Computed values

compound, case, method, remark, passivation reaction energy (negative if exothermic) exchanging atoms with orthorhombic S8 and H2 molecules (Fermi level at mid-gap of Si) [eV], "energy of the passivation reaction consuming H2S and liberating 1/2 H2, for a Fermi level in the middle of the Si gap (negative values exothermic) [eV]"
"Si dangling bond with N, N, O back bonds plus an extra SH, near the interface of Si2N2O and Si(001)", 3.4 Å into the a-Si2N2O from interface 2, HSE06, "one site in one model; the site was built around H, so may be tight; a lower structure may be missing; its depth differs with its charge; not checked against measurements", 1.28, 1.71